DFT results

Compound & Case & Theory & Remark & Lowest formation energy plus long-range migration barrier (charge +1) [eV] \\
\hline
interstitial H in non-crystalline In-Hf oxide of metal ratio In:Hf = 5:1 & mean over samples, Fermi level at the conduction band minimum, against ½H2 & HSE & a learned potential made the glass; the activation energy is too high, to judge by measurements on In-Ga-Zn oxides & 0.26 \\
H interstitial in amorphous In-Ga-Zn-O (In:Ga:Zn = 2:1:1) & 171-atom sample no. 5, Fermi level at the conduction band minimum, against ½H2 & HSE & a learned potential made the glass; the activation energy is too high, to judge by measurements & 0.15 \\